First-principles data

r2SCAN predicts that BaPdZn<sub>2</sub>Ga in P4/mmm has an electric field gradient V<sub>zz</sub> at Ba of 0.14 ×10²¹ V/m², a quadrupole asymmetry parameter for barium of 0.00, a Ba quadrupolar coupling constant C<sub>Q</sub> (absolute value) of 0.804 MHz, a highest ν<sub>NQR</sub>(Ba) of 0.402 MHz, an electric field gradient V<sub>zz</sub> at Pd of 0.91 ×10²¹ V/m² and a quadrupole asymmetry parameter for palladium of 0.00. r2SCAN predicts that Zr<sub>4</sub>NbAl<sub>3</sub> in I4/mcm has a Nb quadrupolar coupling constant C<sub>Q</sub> (absolute value) of 105 MHz and a highest ν<sub>NQR</sub>(Nb) of 17.5 MHz.